Simulation summary

* decomposition of surface-bound CH3CH2I to surface-bound CH2CH2I and H on Ru(0001) with 9.8 coadsorbed CO per nm², periodic surface cell of 1.02 square nanometres: RPBE//rev-vdW-DF2 (remark: an adsorbed state may be short-lived; only an estimate, as no saddle converged; further bonds break past the saddle) reverse activation barrier from the separately adsorbed products 0.36 eV